Calculated properties

GeSi13C2 in Cm, monoclinic; GGA-PBEsol; density of states N(E) averaged over approximately EF ± 0.4 eV: 0.135 states/eV per atom
Mg15Sb in P-6m2, hexagonal, neutral Ar interstitial defect (Ar(i)), simulation box of 48 atoms; r²SCAN; density of states N(E) averaged over approximately EF ± 0.4 eV: 0.371 states/eV per atom
PdSe in P63/mmc; GGA-PBEsol; density of states N(E) averaged over approximately EF ± 0.4 eV: 0.537 states/eV per atom
Hf3PtS4Te4 in P2/m, neutral Te vacancy (site 2 of 2), 24-atom cell; r2SCAN+D3(BJ); density of states N(E) averaged over approximately EF ± 0.4 eV: 0.349 states/eV per atom
Ta4N5 in I4/m, tetragonal; r2SCAN+SOC; density of states N(E) averaged over approximately EF ± 0.4 eV: 0.185 states/eV per atom
Ni2TaMg in P4/mmm, tetragonal, Zr at the Ta position (ZrTa), site fraction 1/8; HSE12; density of states N(E) averaged over approximately EF ± 0.4 eV: 0.311 states/eV per atom
TiHf4CN4 in I4/m, tetragonal, As at the N position (AsN), site fraction 1/16; r²SCAN; density of states N(E) averaged over approximately EF ± 0.4 eV: 0.313 states/eV per atom
Mo5B2P in I4/mcm, Ta substituting for Mo (site 3 of 3), 10% Ta; r²SCAN; density of states N(E) averaged over approximately EF ± 0.4 eV: 0.590 states/eV per atom
Pd4Sr2P3Sb in P-4m2, tetragonal, Sn at the Sb position (SnSb), site fraction 1/4; GGA-PBEsol; density of states N(E) averaged over approximately EF ± 0.4 eV: 0.495 states/eV per atom
WB in C2/c, monoclinic, Br at the B position (BrB), site fraction 1/14; HSE; density of states N(E) averaged over approximately EF ± 0.4 eV: 0.282 states/eV per atom
SnRh4Sc5 in P4/mmm, tetragonal, neutral Rh antisite on the Sn site (RhSn), simulation box of 40 atoms; SOGGA; density of states N(E) averaged over approximately EF ± 0.4 eV: 0.464 states/eV per atom
Mo2Ti3WC6 in C2/m, monoclinic; vdW-DF3-opt2; density of states N(E) averaged over approximately EF ± 0.4 eV: 0.341 states/eV per atom
Y4SnSbSeS in P2/m; rVV10; density of states N(E) averaged over approximately EF ± 0.4 eV: 0.323 states/eV per atom
Pt4Si in P4/nmm, tetragonal, neutral H interstitial defect (H(i)), simulation box of 40 atoms; GGA-PBEsol; density of states N(E) averaged over approximately EF ± 0.4 eV: 0.605 states/eV per atom
BaRhIrSn2 in P4/nmm, Ag substituting for Rh, 10% Ag; HSEsol; density of states N(E) averaged over approximately EF ± 0.4 eV: 0.520 states/eV per atom
ZrIr2Ni in P4/mmm, Ag substituting for Ni, 1 in 8; r²SCAN; density of states N(E) averaged over approximately EF ± 0.4 eV: 0.747 states/eV per atom
MnCo2Ge in Fm-3m, Li substituting for Co, 1 in 16; r²SCAN; density of states N(E) averaged over approximately EF ± 0.4 eV: 0.401 states/eV per atom; total spin moment per cell: 40.49 μ_B; highest spin magnetic moment among all atomic sites: 3.362 μ_B
Ti6PdIn in Pm-3, neutral Ti-on-Pd antisite, 32-atom cell; r²SCAN; density of states N(E) averaged over approximately EF ± 0.4 eV: 1.331 states/eV per atom
Cu2YO4 in C2/c, monoclinic; r²SCAN; density of states N(E) averaged over approximately EF ± 0.4 eV: 0.231 states/eV per atom; degree of spin polarisation around EF: 88.71 %; highest spin magnetic moment among all atomic sites: 0.350 μ_B
Ta5B2Si in Fmmm, orthorhombic, In at the Si position (InSi), site fraction 1/4; HSE03; density of states N(E) averaged over approximately EF ± 0.4 eV: 0.303 states/eV per atom
Co6Ti4ScMg in I4/mmm, tetragonal; r²SCAN; density of states N(E) averaged over approximately EF ± 0.4 eV: 0.387 states/eV per atom; degree of spin polarisation around EF: 65.33 %; highest spin magnetic moment among all atomic sites: 1.244 μ_B; mixing energy relative to ScTi2Co3 and MgTi2Co3 in the P4/mmm structure: -13.19 meV/atom
V6RhPt in Pm-3, Co substituting for Rh, 1 in 4; LDA; density of states N(E) averaged over approximately EF ± 0.4 eV: 1.174 states/eV per atom
Al2Ga2Yb in I4/mmm, tetragonal, neutral N interstitial defect (N(i)), simulation box of 25 atoms; r²SCAN (remark: doubtful); density of states N(E) averaged over approximately EF ± 0.4 eV: 1.267 states/eV per atom
GaSr4Si3 in Pmm2, orthorhombic, Sn at the Ga position (SnGa), site fraction 1/4; GGA-PBEsol (remark: doubtful: the average over energy may be far from the value at the Fermi level itself, and can even change the other way); density of states N(E) averaged over approximately EF ± 0.4 eV: 0.425 states/eV per atom
SnSi4C2Ge3 in Cm, monoclinic, neutral Ge antisite on the C site (GeC), simulation box of 30 atoms; LDA; density of states N(E) averaged over approximately EF ± 0.4 eV: 0.143 states/eV per atom
VHf6C7 in C2/m, monoclinic, neutral Hf-site vacancy (v(Hf)) (site 3 of 3), simulation box of 42 atoms; GGA-PBEsol (remark: doubtful: the average over energy may be far from the value at the Fermi level itself, and can even change the other way); density of states N(E) averaged over approximately EF ± 0.4 eV: 0.242 states/eV per atom
ZrHf3O in R-3m, rhombohedral; GGA-PBEsol; density of states N(E) averaged over approximately EF ± 0.4 eV: 0.754 states/eV per atom
NiHfP2 in P4/nmm, neutral C interstitial, 32-atom cell; r2SCAN+SOC (remark: doubtful: the average over energy may be far from the value at the Fermi level itself, and can even change the other way); density of states N(E) averaged over approximately EF ± 0.4 eV: 0.373 states/eV per atom
PbSnGa6Pt4Ba4 in P1, triclinic; LDA; density of states N(E) averaged over approximately EF ± 0.4 eV: 0.517 states/eV per atom
TiAlTa2C4 in P2/m, neutral Ta vacancy (site 2 of 2), 32-atom cell; LDA; density of states N(E) averaged over approximately EF ± 0.4 eV: 0.249 states/eV per atom
V2WTaS8 in P-6m2, hexagonal, P at the S position (P(S)) (site 4 of 4), site fraction 1/24; HSE06+D3(BJ) (remark: doubtful: the run may have ended in a false, metastable or unconverged electronic or spin state); density of states N(E) averaged over approximately EF ± 0.4 eV: 0.224 states/eV per atom; degree of spin polarisation around EF: 3.86 %; total spin moment per cell: 6.026 μ_B
Sn4As3S in Cmmm, orthorhombic, neutral B interstitial defect (B(i)), simulation box of 32 atoms; GGA-PBEsol; density of states N(E) averaged over approximately EF ± 0.4 eV: 0.383 states/eV per atom